DFT results

- Ba2Sr2ZnTiSb2O12 in R-3, (11-26) surface, against: water: band alignment (HSE06, as a correction to r2SCAN+rVV10) (remark: about 0.7 eV less on a face of like energy) lower of the HER and OER driving forces at pH 7 for the most stable facet (HSE06) 1.28 eV
- BaSrZnTeO₆ in #216, (111) surface, against: water: band alignment (HSE06, as a correction to r2SCAN+rVV10) (remark: from the mean of two faces 0.5 eV apart; about 1.1 eV less on a face of like energy; the crystal distorts in a learned potential) lower of the HER and OER driving forces at pH 7 for the most stable facet (HSE06) 0.71 eV